Relaxed structures from a DFT study of Sc on Si's site in SiC (F-43m)

They can include metastable forms and reference structures, such as a clean host or a free molecule. Learned potentials proposed many of the starting structures, and made any amorphous part.

A periodic cell (C128ScSi127, net moment 1 μB), relaxed in DD-r2SCAN (15.3% exact exchange):
256
Lattice="-8.6887 8.6887 8.6887 8.6887 -8.6887 8.6887 8.6887 8.6887 -8.6887" pbc="T T T"
Si 8.688 8.688 -8.688
C 7.603 7.603 -7.601
Si 8.687 6.516 -6.515
Si 6.519 8.688 -6.512
C 7.601 5.431 -5.431
C 5.43 7.603 -5.429
C 9.772 7.603 -5.428
C 5.427 11.945 -5.428
Si 8.686 4.343 -4.342
Si 6.516 6.515 -4.345
Si 10.859 6.516 -4.343
Si 4.344 8.689 -4.345
C 7.602 3.259 -3.258
C 11.971 3.284 -3.255
C 5.43 5.431 -3.259
C 9.775 5.431 -3.257
C 3.257 7.604 -3.258
C 7.604 7.602 -3.26
C 5.43 9.776 -3.258
Si 8.702 2.186 -2.158
Si 13.035 2.178 -2.166
Si 6.518 4.343 -2.174
Si 10.863 4.349 -2.166
Si 4.348 6.516 -2.178
Si 8.689 6.515 -2.172
Si 6.521 8.69 -2.177
Si 4.342 10.862 -2.174
C 3.257 1.085 -1.086
C 7.602 1.086 -1.085
C 11.971 1.089 -1.06
C 16.29 1.086 -1.086
C 5.431 3.257 -1.088
C 9.775 3.281 -1.063
C 3.263 5.425 -1.093
C 7.603 5.431 -1.086
C 1.087 7.602 -1.086
C 5.438 7.602 -1.094
C 3.258 9.776 -1.087
C 5.427 11.943 -1.083
C 3.253 14.117 -1.083
Si 4.335 -0.002 0.009
Si 8.686 0.002 -0.002
Si 13.042 0.002 0.013
Si 2.172 2.167 -0.004
Si 6.518 2.17 -0.002
Si 10.863 2.178 0.005
Si 15.203 2.17 0.002
Si 4.349 4.34 -0.005
Si 8.69 4.353 0.009
Si 2.179 6.51 -0.018
Si 6.522 6.516 -0.004
Si 4.364 8.696 -0.02
Si 2.172 10.869 -0.004
C 3.25 -1.085 1.094
C 7.601 -1.087 1.087
C 11.947 -1.085 1.089
C 1.084 1.086 1.087
C 5.43 1.085 1.087
C 9.775 1.087 1.087
C 14.126 1.086 1.095
C -1.088 3.257 1.086
C 3.263 3.251 1.081
C 7.603 3.258 1.087
C 11.949 3.262 1.091
C 1.098 5.399 1.055
C 5.437 5.425 1.081
C 9.773 5.438 1.094
C 3.289 7.59 1.055
C 7.602 7.604 1.087
C 1.084 9.779 1.085
C 5.431 9.776 1.086
C 3.257 11.948 1.087
C 1.085 14.122 1.086
Si -0.029 6.456 2.112
Si 2.232 8.717 2.112
Si 4.341 -2.171 2.174
Si 8.687 -2.171 2.172
Si 13.03 -2.17 2.174
Si 2.168 -0.001 2.176
Si 6.516 -0.001 2.171
Si 10.859 0.001 2.172
Si -0.001 2.17 2.172
Si 4.348 2.167 2.172
Si 8.689 2.172 2.171
Si 13.032 2.171 2.174
Si 2.179 4.326 2.165
Si 6.522 4.34 2.172
Si 10.859 4.347 2.174
Si 4.362 6.51 2.165
Si 8.689 6.52 2.176
Si 6.518 8.69 2.172
Si -0.023 10.887 2.159
Si 4.348 10.869 2.172
Si 2.17 13.036 2.174
C 1.307 7.382 3.037
C 3.289 5.399 3.246
C -1.189 9.877 3.155
C 3.258 -3.256 3.259
C 7.603 -3.257 3.259
C 11.939 -3.251 3.26
C 5.43 -1.085 3.259
C 9.772 -1.084 3.259
C -1.085 1.087 3.261
C 3.257 1.086 3.26
C 7.604 1.084 3.258
C 11.945 1.086 3.259
C 5.438 3.25 3.258
C 1.087 3.258 3.257
C 9.773 3.258 3.259
C -1.091 5.429 3.26
C 7.602 5.431 3.26
C 11.944 5.43 3.259
C 5.43 7.602 3.257
C 3.259 9.779 3.26
C 7.601 9.773 3.261
C 1.086 11.95 3.258
Si 4.353 -4.332 4.346
Si 8.688 -4.344 4.344
Si 13.024 -4.335 4.343
Si 6.519 -2.168 4.344
Si 10.857 -2.168 4.344
Si -0.001 0 4.345
Si 4.344 -0.001 4.345
Si 8.688 0 4.344
Si -2.173 2.173 4.345
Si 2.172 2.17 4.345
Si 6.521 2.167 4.346
Si 10.856 2.169 4.344
Si -0.001 4.342 4.345
Si 8.689 4.344 4.345
Si 13.02 4.335 4.346
Si 6.518 6.516 4.345
Sc 0.059 8.629 4.285
Si -4.343 8.69 4.346
Si 4.346 8.689 4.345
Si -2.187 10.875 4.331
Si 4.364 4.324 4.352
Si -2.199 6.503 4.367
Si 2.232 6.456 4.373
Si 2.185 10.887 4.367
C 7.601 -5.431 5.43
C 11.945 -5.43 5.43
C 9.773 -3.258 5.431
C 5.437 -3.249 5.43
C 3.257 -1.086 5.43
C 7.604 -1.084 5.432
C 1.083 1.087 5.429
C 5.43 1.086 5.432
C 9.772 1.085 5.432
C -1.087 3.26 5.431
C 3.258 3.257 5.432
C 7.602 3.258 5.432
C 11.938 3.251 5.43
C -3.284 5.406 5.433
C 1.084 5.429 5.435
C 5.431 5.43 5.432
C 9.774 5.432 5.43
C -5.431 7.602 5.432
C 3.259 7.604 5.435
C 7.601 7.605 5.429
C -3.259 9.775 5.431
C 5.428 9.775 5.431
C -1.189 7.499 5.533
C 1.189 9.877 5.533
Si 6.515 -4.343 6.515
Si 10.861 -4.348 6.511
Si 4.344 -2.171 6.516
Si 8.687 -2.172 6.515
Si 2.167 0 6.514
Si 6.516 0 6.518
Si 10.861 0.001 6.515
Si -0.001 2.173 6.517
Si 4.342 2.17 6.518
Si 8.688 2.172 6.518
Si -2.178 4.342 6.522
Si 2.172 4.34 6.525
Si 6.518 4.346 6.518
Si 10.859 4.345 6.516
Si -4.35 6.514 6.523
Si -0.023 6.503 6.543
Si 4.348 6.516 6.525
Si 8.688 6.521 6.514
Si -6.516 8.688 6.516
Si -2.187 8.675 6.531
Si 2.185 8.711 6.543
Si 6.515 8.689 6.517
Si -4.343 10.858 6.514
C 5.434 -5.427 7.606
C 9.775 -5.439 7.594
C 3.26 -3.253 7.606
C 7.601 -3.258 7.602
C 1.084 -1.086 7.602
C 5.427 -1.084 7.601
C -1.086 1.087 7.602
C 3.249 1.086 7.596
C 7.601 1.087 7.605
C 1.084 3.256 7.605
C 5.427 3.262 7.599
C 9.772 3.261 7.601
C -1.089 5.406 7.628
C 3.257 5.431 7.604
C 7.602 5.439 7.596
C -7.603 7.604 7.602
C -3.281 7.602 7.625
C 1.086 7.602 7.606
C 5.432 7.604 7.605
Si 8.681 -4.364 8.669
Si 4.343 -4.343 8.69
Si 2.17 -2.17 8.691
Si 6.507 -2.173 8.684
Si 0 0.001 8.689
Si 4.331 0.002 8.68
Si 8.688 0 8.686
Si -2.171 2.173 8.69
Si 2.17 2.171 8.689
Si 6.51 2.178 8.686
Si -4.346 4.346 8.69
Si -0.002 4.335 8.701
Si 4.342 4.346 8.69
Si 8.686 4.357 8.68
Si -6.519 6.518 8.691
Si -2.179 6.514 8.694
Si 2.17 6.519 8.691
Si 6.517 6.518 8.689
C 5.428 -3.257 9.776
C 3.255 -1.085 9.774
C 7.598 -1.085 9.773
C 1.085 1.086 9.776
C 5.404 1.089 9.75
C -1.086 3.251 9.784
C 3.253 3.262 9.773
C 7.599 3.284 9.75
C -3.262 5.428 9.78
C 1.085 5.43 9.777
C 5.427 5.436 9.773
Si 6.49 0.022 10.848
Si 6.507 -4.349 10.86
Si 4.341 -2.17 10.863
Si 2.172 0.001 10.862
Si 0 2.169 10.865
Si 4.339 2.178 10.859
Si -2.172 4.345 10.863
Si 2.17 4.347 10.862
Si 6.51 4.349 10.859
C 1.085 -1.084 11.949
C 5.427 -1.086 11.947
C 3.257 1.087 11.947
C -3.257 3.261 11.949
C 1.085 3.258 11.948
C 5.407 3.281 11.946
Si 2.172 -2.171 13.034
Si 0 0 13.033
Si -2.174 2.172 13.033
Si 2.173 2.172 13.033
C 1.086 1.084 14.118
Si -0.002 2.167 15.2

A periodic cell (C128ScSi127, charge -1), relaxed in DD-r2SCAN (15.3% exact exchange):
256
Lattice="-8.6887 8.6887 8.6887 8.6887 -8.6887 8.6887 8.6887 8.6887 -8.6887" pbc="T T T"
C 7.475 7.476 -7.476
Si 8.664 6.496 -6.496
Si 6.495 8.666 -6.496
C 7.598 5.4 -5.4
C 5.399 7.6 -5.4
Si 4.34 4.341 -4.34
Si 8.685 4.332 -4.332
Si 6.509 6.511 -4.339
Si 4.331 8.687 -4.332
C 3.255 3.257 -3.256
C 11.94 3.263 -3.262
C 5.425 5.426 -3.251
C 9.773 5.43 -3.256
C 7.6 7.602 -3.258
C 5.429 9.774 -3.256
C 3.261 11.941 -3.262
C 7.602 3.248 -3.248
C 3.247 7.603 -3.248
Si 4.34 2.169 -2.169
Si 8.687 2.167 -2.167
Si 13.027 2.178 -2.178
Si 2.168 4.341 -2.169
Si 6.515 4.341 -2.169
Si 10.857 4.347 -2.172
Si 4.34 6.516 -2.169
Si 8.687 6.517 -2.174
Si 2.166 8.688 -2.167
Si 6.516 8.688 -2.174
Si 4.346 10.859 -2.172
Si 2.177 13.028 -2.178
C 3.257 1.086 -1.086
C 7.601 1.083 -1.083
C 11.946 1.087 -1.087
C 1.085 3.258 -1.086
C 5.43 3.259 -1.085
C 9.774 3.258 -1.085
C 3.258 5.432 -1.085
C 7.602 5.431 -1.086
C 1.082 7.602 -1.083
C 5.43 7.603 -1.086
C 3.256 9.775 -1.085
C 1.086 11.947 -1.087
Sc -0.001 0 0.001
Si 4.337 0 0.001
Si 8.687 0 0.001
Si 13.038 0 0.001
Si 2.191 2.192 0.024
Si 6.513 2.171 0.001
Si 10.862 2.171 0
Si -0.001 4.339 0.001
Si 8.687 4.344 0.001
Si 4.355 4.356 0.003
Si 2.17 6.514 0.001
Si 6.52 6.521 0.001
Si -0.001 8.689 0.001
Si 4.343 8.689 0.001
Si 2.17 10.863 0
Si -0.001 13.039 0.001
C 3.257 -1.086 1.087
C 7.601 -1.084 1.084
C 11.946 -1.087 1.088
C 5.429 1.087 1.088
C 9.774 1.084 1.084
C 14.118 1.086 1.087
C -1.087 3.258 1.087
C 3.287 3.288 1.09
C 7.601 3.258 1.086
C 11.944 3.259 1.086
C 1.086 5.43 1.088
C 5.439 5.44 1.086
C 9.773 5.431 1.087
C -1.085 7.602 1.084
C 3.256 7.602 1.086
C 7.604 7.605 1.087
C 1.082 9.775 1.084
C 5.43 9.774 1.087
C -1.088 11.947 1.088
C 3.258 11.946 1.086
C 1.085 14.119 1.087
C 1.211 1.212 1.213
Si 4.34 -2.169 2.17
Si 8.687 -2.168 2.168
Si 13.027 -2.178 2.179
Si 2.191 0.023 2.193
Si 6.513 0.001 2.172
Si 10.862 -0.001 2.172
Si 0.022 2.192 2.193
Si 4.348 2.178 2.179
Si 8.688 2.167 2.168
Si 13.035 2.169 2.17
Si -2.171 4.341 2.17
Si 2.177 4.349 2.179
Si 6.517 4.347 2.173
Si 10.86 4.341 2.171
Si 0 6.514 2.172
Si 4.346 6.519 2.173
Si 8.688 6.517 2.175
Si -2.169 8.688 2.168
Si 2.166 8.689 2.168
Si 6.516 8.689 2.175
Si -0.002 10.863 2.172
Si 4.34 10.861 2.171
Si -2.179 13.028 2.179
Si 2.168 13.036 2.17
C 7.602 -3.248 3.249
C 9.773 3.248 3.249
C -3.25 7.603 3.249
C 3.247 9.774 3.249
C 3.255 -3.257 3.257
C 11.94 -3.263 3.263
C 1.085 -1.086 3.259
C 5.431 -1.085 3.259
C 9.774 -1.085 3.258
C -1.087 1.086 3.259
C 3.287 1.089 3.289
C 7.601 1.085 3.258
C 11.944 1.085 3.259
C -3.258 3.257 3.257
C 1.088 3.288 3.289
C 5.435 3.263 3.263
C -1.087 5.432 3.259
C 3.261 5.437 3.263
C 7.602 5.43 3.258
C 1.084 7.602 3.258
C 5.429 7.603 3.258
C -1.086 9.775 3.258
C -3.264 11.941 3.263
C 1.084 11.946 3.259
Si 4.34 -4.341 4.341
Si 8.685 -4.332 4.333
Si 2.168 -2.169 4.342
Si 6.515 -2.17 4.342
Si 10.857 -2.173 4.348
Si -0.001 0 4.339
Si 8.687 0 4.345
Si -2.171 2.169 4.342
Si 2.177 2.178 4.349
Si 6.518 2.172 4.348
Si 10.86 2.17 4.342
Si -4.342 4.341 4.341
Si 4.347 4.348 4.348
Si 8.69 4.332 4.333
Si -2.171 6.516 4.342
Si 2.171 6.519 4.348
Si 6.518 6.519 4.348
Si -4.333 8.686 4.333
Si -0.001 8.689 4.345
Si 4.331 8.691 4.333
Si -2.174 10.859 4.348
Si 2.169 10.861 4.342
Si 4.355 0.002 4.357
Si 0.001 4.356 4.357
C 7.598 -5.4 5.401
C 5.425 -3.252 5.427
C 9.773 -3.257 5.43
C 3.258 -1.085 5.432
C 7.602 -1.086 5.432
C 1.086 1.087 5.43
C 5.439 1.086 5.441
C 9.773 1.086 5.432
C -1.087 3.259 5.432
C 3.261 3.263 5.437
C 7.602 3.257 5.43
C -3.253 5.426 5.427
C 1.084 5.44 5.441
C 5.431 5.432 5.433
C 9.777 5.4 5.401
C -5.401 7.599 5.401
C -1.088 7.603 5.432
C 3.256 7.603 5.43
C 7.601 7.603 5.431
C -3.258 9.774 5.43
C 1.085 9.774 5.432
C 5.399 9.778 5.401
Si 8.664 -6.496 6.497
Si 6.509 -4.34 6.511
Si 4.34 -2.17 6.517
Si 8.687 -2.175 6.518
Si 2.17 0.001 6.515
Si 6.52 0 6.522
Si 0 2.172 6.515
Si 4.346 2.173 6.519
Si 8.688 2.174 6.518
Si -2.171 4.341 6.517
Si 2.171 4.347 6.519
Si 6.518 4.347 6.52
Si -4.341 6.51 6.511
Si -0.001 6.521 6.522
Si 4.346 6.519 6.52
Si 8.711 6.496 6.497
Si -6.498 8.666 6.497
Si -2.176 8.688 6.518
Si 2.173 8.689 6.518
Si 6.495 8.712 6.497
C 7.475 -7.476 7.477
C -7.477 7.476 7.477
C 5.399 -5.4 7.6
C 7.6 -3.259 7.602
C 3.247 -3.248 7.604
C 1.082 -1.084 7.602
C 5.43 -1.086 7.604
C -1.085 1.084 7.602
C 3.257 1.085 7.603
C 7.604 1.087 7.606
C -3.25 3.248 7.604
C 1.084 3.258 7.603
C 5.429 3.257 7.604
C -5.401 5.4 7.6
C -1.088 5.431 7.604
C 3.256 5.43 7.604
C 7.601 5.43 7.603
C -3.26 7.601 7.602
C 1.086 7.605 7.606
C 5.429 7.603 7.603
Si 6.495 -6.496 8.666
Si 4.331 -4.332 8.687
Si 2.166 -2.168 8.689
Si 6.516 -2.175 8.688
Si -0.001 0 8.689
Si 4.343 0 8.689
Si -2.169 2.168 8.689
Si 2.166 2.168 8.689
Si 6.516 2.174 8.69
Si -4.333 4.332 8.687
Si -0.001 4.344 8.689
Si 4.331 4.332 8.691
Si -6.498 6.496 8.666
Si -2.176 6.517 8.688
Si 2.173 6.517 8.69
Si 6.495 6.496 8.712
C 5.429 -3.257 9.775
C 3.256 -1.085 9.776
C 1.082 1.084 9.776
C 5.43 1.086 9.774
C 3.247 3.248 9.775
C -1.086 3.258 9.776
C -3.258 5.43 9.775
C 1.085 5.431 9.774
C 5.399 5.4 9.778
Si 4.346 -2.173 10.859
Si 2.17 -0.001 10.864
Si -0.002 2.171 10.864
Si 4.34 2.17 10.862
Si -2.174 4.347 10.859
Si 2.169 4.341 10.862
C 3.261 -3.263 11.941
C 1.086 -1.087 11.948
C -1.088 1.087 11.948
C 3.258 1.085 11.946
C -3.264 3.263 11.941
C 1.084 3.259 11.946
Si 2.177 -2.178 13.029
Si -0.001 0 13.039
Si -2.179 2.178 13.029
Si 2.168 2.169 13.037
C 1.085 1.086 14.12

A periodic cell (C128ScSi127, charge +1, net moment 2 μB), relaxed in r2SCAN:
256
Lattice="-8.7134 8.7134 8.7134 8.7134 -8.7134 8.7134 8.7134 8.7134 -8.7134" pbc="T T T"
C 7.528 7.528 -7.528
Si 8.697 6.514 -6.514
C 7.621 5.424 -5.424
C 11.98 5.444 -5.444
C 5.426 7.623 -5.425
C 9.803 7.621 -5.441
C 7.621 9.803 -5.442
C 5.445 11.98 -5.446
Si 13.07 4.354 -4.354
Si 6.53 6.533 -4.353
Si 6.528 10.894 -4.351
Si 4.357 13.068 -4.358
Si 8.713 4.346 -4.346
Si 10.893 6.528 -4.348
C 7.624 3.261 -3.261
C 11.977 3.269 -3.269
C 5.443 5.444 -3.264
C 9.801 5.444 -3.265
C 3.26 7.625 -3.262
C 7.623 7.624 -3.268
C 5.444 9.801 -3.266
C 3.271 11.974 -3.272
Si 4.365 2.187 -2.187
Si 8.714 2.175 -2.175
Si 13.065 2.181 -2.181
Si 6.538 4.358 -2.18
Si 10.89 4.356 -2.176
Si 4.356 6.539 -2.18
Si 8.713 6.535 -2.178
Si 2.175 8.713 -2.175
Si 6.535 8.713 -2.178
Si 4.358 10.887 -2.176
Si 2.182 13.054 -2.184
C 3.27 1.091 -1.091
C 7.623 1.088 -1.087
C 11.98 1.09 -1.089
C 5.448 3.269 -1.09
C 9.802 3.267 -1.088
C 3.268 5.449 -1.09
C 7.624 5.447 -1.089
C 1.087 7.624 -1.087
C 5.446 7.625 -1.09
C 3.267 9.802 -1.088
C 1.09 11.98 -1.09
Sc 0.087 0 0
Si 4.363 0 0
Si 8.713 0 0
Si 13.068 0 0
Si 2.221 2.23 -0.015
Si 6.537 2.179 -0.001
Si 10.891 2.177 -0.001
Si 15.227 2.192 -0.01
Si -0.001 4.362 0.002
Si 4.373 4.376 -0.009
Si 8.713 4.356 -0.001
Si 13.06 4.365 0
Si 2.178 6.538 0
Si 6.539 6.54 -0.003
Si 0 8.713 0
Si 4.357 8.713 0
Si 2.178 10.889 0.001
Si 4.373 13.051 0.009
Si 2.221 15.197 0.016
C 3.27 -1.091 1.092
C 7.623 -1.088 1.088
C 11.98 -1.09 1.09
C 5.445 1.09 1.09
C 9.803 1.087 1.088
C 14.156 1.09 1.09
C 3.297 3.298 1.102
C 7.623 3.267 1.088
C 11.979 3.268 1.089
C 1.09 5.447 1.09
C 9.801 5.446 1.089
C 5.452 5.454 1.09
C -1.088 7.623 1.088
C 3.267 7.625 1.088
C 7.625 7.626 1.09
C 1.087 9.803 1.088
C 5.446 9.801 1.09
C -1.09 11.982 1.09
C 3.268 11.978 1.091
C 1.089 14.154 1.093
C 1.27 1.272 1.273
Si 4.365 -2.187 2.187
Si 8.714 -2.175 2.175
Si 13.065 -2.181 2.181
Si 2.221 -0.015 2.23
Si 6.537 -0.001 2.179
Si 10.891 -0.001 2.178
Si 15.227 -0.01 2.192
Si -0.02 2.222 2.223
Si 4.37 2.184 2.184
Si 8.711 2.173 2.173
Si 13.066 2.178 2.178
Si 2.182 4.373 2.184
Si 6.537 4.358 2.175
Si 10.89 4.354 2.174
Si -0.001 6.538 2.179
Si 4.358 6.54 2.177
Si 8.713 6.534 2.176
Si -2.174 8.717 2.174
Si 2.175 8.713 2.176
Si 6.535 8.714 2.178
Si 0 10.892 2.178
Si 4.356 10.888 2.18
Si 2.18 13.062 2.186
C 7.624 -3.261 3.261
C 11.977 -3.269 3.269
C 5.448 -1.09 3.269
C 9.802 -1.088 3.267
C 3.297 1.102 3.298
C 7.623 1.088 3.267
C 11.979 1.088 3.268
C 1.101 3.297 3.298
C 5.451 3.272 3.272
C 9.803 3.26 3.26
C -1.091 5.448 3.268
C 7.623 5.446 3.266
C 3.271 5.453 3.272
C -3.261 7.623 3.26
C 1.088 7.625 3.268
C 5.444 7.626 3.266
C -1.089 9.803 3.267
C 3.26 9.802 3.262
C -3.27 11.978 3.269
C 1.088 11.978 3.27
Si 8.714 -4.346 4.346
Si 8.705 4.339 4.34
Si 10.896 6.529 4.341
Si 4.346 8.714 4.349
Si 13.07 -4.354 4.355
Si 6.538 -2.18 4.358
Si 10.89 -2.176 4.356
Si -0.001 0.001 4.362
Si 4.373 -0.009 4.376
Si 8.713 -0.001 4.357
Si 13.06 0 4.365
Si 2.182 2.184 4.373
Si 6.537 2.175 4.359
Si 10.89 2.173 4.354
Si -0.009 4.374 4.374
Si 4.357 4.359 4.359
Si -2.176 6.538 4.355
Si 2.176 6.54 4.36
Si 6.528 6.533 4.351
Si 0 8.715 4.357
Si 8.712 8.712 4.352
Si -2.176 10.893 4.356
Si 2.177 10.889 4.357
Si 6.53 10.894 4.353
C 7.621 -5.424 5.424
C 11.98 -5.444 5.445
C 5.443 -3.264 5.444
C 9.801 -3.265 5.444
C 3.268 -1.091 5.449
C 7.624 -1.09 5.447
C 1.09 1.09 5.447
C 9.801 1.089 5.446
C -1.091 3.268 5.448
C 7.623 3.265 5.446
C -3.262 5.442 5.442
C 5.445 5.447 5.447
C 9.815 5.416 5.416
C -5.417 7.611 5.416
C -1.09 7.626 5.447
C 3.265 7.625 5.446
C 7.621 7.624 5.443
C -3.266 9.803 5.444
C 1.088 9.802 5.447
C 5.426 9.804 5.426
C 5.452 1.09 5.454
C 3.271 3.272 5.453
C 1.09 5.453 5.454
Si 8.697 -6.514 6.514
Si 6.53 -4.353 6.533
Si 10.893 -4.349 6.528
Si 4.356 -2.18 6.539
Si 8.713 -2.178 6.535
Si 2.178 -0.001 6.538
Si 6.539 -0.003 6.54
Si -0.001 2.179 6.538
Si 4.358 2.176 6.54
Si 8.713 2.176 6.535
Si -2.176 4.355 6.539
Si 2.176 4.36 6.54
Si 6.528 4.351 6.534
Si -4.343 6.53 6.53
Si -0.002 6.54 6.541
Si 4.353 6.536 6.536
Si 8.694 6.491 6.491
Si -2.177 8.715 6.535
Si 2.178 8.714 6.536
Si 6.513 8.724 6.522
C 9.984 7.441 7.441
C 7.528 -7.529 7.529
C 5.426 -5.425 7.623
C 9.803 -5.441 7.621
C 3.26 -3.262 7.625
C 7.624 -3.268 7.624
C 1.087 -1.088 7.624
C 5.446 -1.09 7.626
C -1.088 1.088 7.624
C 3.267 1.088 7.625
C 7.625 1.09 7.626
C -3.261 3.26 7.624
C 1.088 3.267 7.625
C 5.444 3.266 7.626
C -5.417 5.416 7.612
C -1.09 5.446 7.626
C 3.265 5.446 7.625
C 7.621 5.442 7.624
C -3.269 7.624 7.624
C 1.089 7.626 7.626
C 5.443 7.624 7.624
Si 2.175 -2.176 8.714
Si 6.535 -2.178 8.713
Si 0 0 8.714
Si 4.357 0 8.714
Si -2.174 2.173 8.717
Si 2.175 2.176 8.714
Si 6.535 2.178 8.714
Si 4.346 4.348 8.714
Si 0 4.357 8.715
Si 8.712 4.352 8.712
Si -2.177 6.535 8.715
Si 2.178 6.536 8.715
Si 6.513 6.522 8.724
C 7.621 -5.442 9.804
C 5.444 -3.266 9.802
C 3.267 -1.088 9.802
C 1.087 1.088 9.803
C 5.446 1.09 9.802
C -1.089 3.267 9.803
C 3.26 3.262 9.802
C -3.266 5.444 9.804
C 1.088 5.447 9.802
C 5.426 5.425 9.804
Si 6.528 -4.351 10.894
Si 4.358 -2.176 10.887
Si 2.178 0.001 10.889
Si 0 2.178 10.892
Si 4.356 2.18 10.888
Si -2.175 4.356 10.894
Si 2.177 4.357 10.89
Si 6.53 4.353 10.894
C 3.271 -3.272 11.974
C 1.09 -1.09 11.98
C -1.09 1.089 11.982
C 3.268 1.091 11.978
C -3.27 3.269 11.978
C 1.088 3.27 11.978
Si 4.373 0.009 13.051
Si 2.18 2.186 13.062
C 1.089 1.092 14.155
Si 2.221 0.015 15.197
